When N incorporated on the O sublattice next to Mg incorporated on the Hf sublattice in monoclinic HfO2 (P21/c) (charge 0, spin 1/2, on the O site with 3 Hf at a mean 2.08 Å, about C1 symmetry, nucleus: Hf with 7 O at 2.05 to 2.25 Å, 3.02 Å from the atom with the most spin) is calculated with r²SCAN on HSE06 geometries (remark: the isotropic part lacks core polarization), the isotropic ¹⁷⁷Hf hyperfine coupling a is 22.5 MHz and the axial ¹⁷⁷Hf hyperfine coupling b (A∥ = a + 2b) is 2.14 MHz.